Calculated properties

When Ge4Hf2Ni4Ti (space group Immm, #71) (-0.8% uniaxial strain along [010]) is calculated with DFT (PBEsol), the density of states within about 0.4 eV of the Fermi energy is 0.448 states/eV per atom, the energy difference ΔE with respect to the unstrained lattice is 0.633 meV per atom and the stress along the uniaxial loading direction (positive for tension) is -1.636 GPa.